With PBEsol, we obtain for interstitial H in Sc4HfN5 (Immm) a binding energy (BE) of one additional H atom of -1.32 eV, a partial atomic volume of a single added H atom of 2.6 Å^3 and a net spin moment change of the simulation cell after inserting one hydrogen atom of 0.00 Bohr magnetons.

With r2SCAN, we obtain for hydrogen in an interstitial position in KAg₂In₃ (#63) a binding energy (BE) of one additional H atom of -0.08 eV, a partial atomic volume of a single added H atom of 1.4 Å^3 and a net spin moment change of the simulation cell after inserting one hydrogen atom of 0.00 Bohr magnetons.